Simulation summary

According to HSE, LaAuGa (space group Imm2, orthorhombic) has a theoretical bandgap energy of 0.00 eV.
According to HISS, Ag$_2$Sn (space group C2/c, monoclinic) has a theoretical bandgap energy of 0.00 eV.
According to HSE12s, 15R-zinc monosulfide has a theoretical bandgap energy of 3.60 eV. As measured, ZnS (phase not stated) has a band gap of 3.6 eV (300 K).
At the rVV10 level, Mo2SSeTe2 (space group No. 6) (on the lattice of Ti2SSeTe2) shows a theoretical bandgap energy of 0.00 eV.
According to r²SCAN, Na$_2$HgSiS$_4$ (space group I$\bar{4}$2m, tetragonal) (on the lattice of Na2HgSiSe4) has a theoretical bandgap energy of 1.06 eV.
At the PBEsol+DMFT level, Mg$_2$ZnNi (space group P4/mmm, tetragonal) shows a theoretical bandgap energy of 0.00 eV.
According to HSE, TaWVC3 (space group R3) has a theoretical bandgap energy of 0.00 eV.
According to PBE0-1/3, BaCa4O5 (space group C2/m) has a theoretical bandgap energy of 6.13 eV.
According to optB86b-vdW, La$_4$Ni$_4$As$_2$SbP (space group Imm2, orthorhombic) has a theoretical bandgap energy of 0.00 eV.
At the HSE level, Al$_4$N$_2$PSb (space group Pm, monoclinic) (+1.5% uniaxial strain along [001]) shows a theoretical bandgap energy of 0.00 eV.
According to RS-DDH, silicon(IV) fluoride (SiF$_4$) (space group I$\bar{4}$3m, cubic) has a theoretical bandgap energy of 14.65 eV.
According to HSE, CdTiN$_2$ (space group R$\bar{3}$m, rhombohedral) has a theoretical bandgap energy of 1.79 eV.
According to HSE, ordered Sc$_{0.75}$Al$_{0.25}$N (space group C2/m, monoclinic) has a theoretical bandgap energy of 1.35 eV.
According to HSE, Pt2AuZn3 (space group P4/mmm) (at 1.5 GPa) has a theoretical bandgap energy of 0.00 eV.
According to B3PW91, wurtzite InSb (space group P63mc) (-4.5% biaxial strain in the (0001) plane, other dimensions held) has a theoretical bandgap energy of 0.85 eV. When unstrained InSb (ZnS type, F-43m) is measured, the band gap is 0.17 eV (298 K).
According to HSE, CsLiZnF$_6$ (space group P312, trigonal) (+1.5% shear strain between [11-20] and [1-100]) (remark: doubtful) has a theoretical bandgap energy of 0.48 eV.
At the HSE12s+SOC level, Ta$_2$Nb$_2$CN (space group P3m1, trigonal) (+2% biaxial strain in the (11-20) plane, other dimensions held) shows a theoretical bandgap energy of 0.00 eV.
At the SCAN level, BaCaAu$_4$Si$_4$ (space group Cmmm, orthorhombic) shows a theoretical bandgap energy of 0.00 eV.
At the HSE level, Co7Al2 (space group P-3m1) shows a theoretical bandgap energy of 0.00 eV.
According to PBEsol+D3(BJ), SrCaNH (space group R3m, rhombohedral) has a theoretical bandgap energy of 1.82 eV.
At the HSE level, Fr$_2$LuAgI$_2$Br$_4$ (space group I4/mmm, tetragonal) shows a theoretical bandgap energy of 3.73 eV.
According to rVV10, ordered Sn$_{0.25}$Si$_{0.75}$ (space group R$\bar{3}$m, rhombohedral) (+1.5% biaxial strain in the (0001) plane) (remark: doubtful: the gap is so narrow that the bands may be crossed or inverted) has a theoretical bandgap energy of 0.04 eV.
According to mTASK, carborundum (SiC) (space group Imm2, orthorhombic) (at 5 GPa) has a theoretical bandgap energy of 0.99 eV. As measured, SiC (hexagonal, P63mc) at ambient pressure has a band gap of 3.0 eV (293 K).
According to HSE, VZn$_3$ (space group Fm$\bar{3}$m, cubic) has a theoretical bandgap energy of 0.00 eV.